Ga2Al2As3Sb in Cmm2, +1% uniaxial strain along [010]; r2SCAN meta-GGA; E_strain 0.807 meV per atom; σ (uniaxial, tension positive) 1.056 GPa
MgCd3S2Se2 in R3m, -2% biaxial strain in the (0001) plane; PET-OMat-S (machine-learned potential); E_strain 6.578 meV per atom; average in-plane normal stress (+ tensile, − compressive) -2.495 GPa
Li1 O1 in C2/m, no. 12, -2.4% uniaxial strain parallel to [010]; DFT (PBEsol); E_strain 1.678 meV per atom; σ (uniaxial, tension positive) -2.179 GPa
Au2 Si5 Sr2 Zn1 in Amm2, no. 38, +1% strain along the [100] axis, no transverse cell relaxation; MACE-MPA-0 (machine-learned potential); E_strain 0.563 meV per atom; σ (uniaxial, tension positive) 0.894 GPa
In1 S3 Sb1 in C2/m, no. 12, -0.5% (100) biaxial strain; DFT-LDA; E_strain 0.390 meV per atom; average in-plane normal stress (+ tensile, − compressive) -0.546 GPa
BaCaAg2Sn2 in Imm2, -1.5% biaxial strain in the (100) plane; MACE-MPA-0 (machine-learned potential); E_strain 2.186 meV per atom; average in-plane normal stress (+ tensile, − compressive) -0.816 GPa
Ga3 Ge2 O14 Sb1 Sr3 in P321, no. 150, (0001) plane strained biaxially by +3%, remaining dimensions unchanged; r2SCAN meta-GGA; E_strain 16.30 meV per atom; average in-plane normal stress (+ tensile, − compressive) 6.026 GPa
4H-ZnS, [1-100], [11-20] shear strain component = +6.75%; r2SCAN meta-GGA; E_strain 9.656 meV per atom; shear component of the stress tensor 2.338 GPa
L-Mg2NF, +1% (110) biaxial strain; DFT (PBEsol); E_strain 1.439 meV per atom; average in-plane normal stress (+ tensile, − compressive) 2.416 GPa
ordered Mg0.75Zn0.25O in Pm-3m, no. 221, -3% uniaxial strain parallel to [111]; MACE-MPA-0 (machine-learned potential); E_strain 7.863 meV per atom; σ (uniaxial, tension positive) -8.447 GPa
Pb3 Se1 Te2 in Immm, no. 71, (001) plane strained biaxially by +2%, remaining dimensions unchanged; GFN1-xTB (tight binding); E_strain 15.32 meV per atom; average in-plane normal stress (+ tensile, − compressive) 4.091 GPa
ordered MgSe0.5Te0.5 in R3m, no. 160, -3.6% (0001) biaxial strain; PET-OMat-S (machine-learned potential); E_strain 17.57 meV per atom; average in-plane normal stress (+ tensile, − compressive) -2.663 GPa
Cd1 Pb5 S5 Se1 in P3m1, no. 156, +2% uniaxial strain parallel to [0001]; DFT (PBEsol); E_strain 1.710 meV per atom; σ (uniaxial, tension positive) 1.111 GPa
As1 Cu1 Ga2 S2 in I-4m2, no. 119, -1% uniaxial strain parallel to [100]; PET-MAD-S 1.6+D3(BJ) (machine-learned potential); E_strain 0.699 meV per atom; σ (uniaxial, tension positive) -1.083 GPa
B2 RhAl in Pm-3m, no. 221, +2% strain along the [110] axis, no transverse cell relaxation; PET-OMat-S (machine-learned potential); E_strain 5.136 meV per atom; σ (uniaxial, tension positive) 5.979 GPa
Cd1 Se1 Te2 Zn2 in P2, no. 3, +1.2% uniaxial strain parallel to [010]; DFT (PBEsol); E_strain 0.681 meV per atom; σ (uniaxial, tension positive) 0.733 GPa
S2 Te1 Zn3 in I212121, no. 24, +3% (001) biaxial strain; DFT (PBEsol); E_strain 11.77 meV per atom; average in-plane normal stress (+ tensile, − compressive) 3.076 GPa
Ba3 Lu4 O9 in R32, no. 155, +2% (0001) biaxial strain; r2SCAN meta-GGA (remark: doubtful: two programs disagree under PBEsol); E_strain 10.35 meV per atom
Co1 Ge2 Ir1 in Pmn21, no. 31, -1% uniaxial strain parallel to [010]; PET-MAD-S 1.6 (machine-learned potential); E_strain 1.025 meV per atom; σ (uniaxial, tension positive) -2.407 GPa
ordered CdSnAs0.5Sb1.5 in C2, no. 5, -1.5% uniaxial strain parallel to [100]; B3LYP+SOC; E_strain 1.173 meV per atom; σ (uniaxial, tension positive) -0.716 GPa
B20 NiSi, -1.2% uniaxial strain parallel to [001]; PET-MAD-S 1.6 (machine-learned potential); E_strain 0.197 meV per atom; σ (uniaxial, tension positive) -0.045 GPa
Zn5S2SeTe2 in Cm, +2% biaxial strain in the (001) plane, other dimensions held; SevenNet-0 (machine-learned potential); E_strain 7.011 meV per atom; average in-plane normal stress (+ tensile, − compressive) 2.188 GPa
ordered Cs1.5Rb0.5AuP in Pm, no. 6, +1.5% (001) biaxial strain; r²SCAN+SOC; E_strain 0.726 meV per atom; average in-plane normal stress (+ tensile, − compressive) 0.220 GPa
4H-Ag, +2.4% uniaxial strain parallel to [11-20]; GFN1-xTB (tight binding); E_strain 1.672 meV per atom; σ (uniaxial, tension positive) 1.183 GPa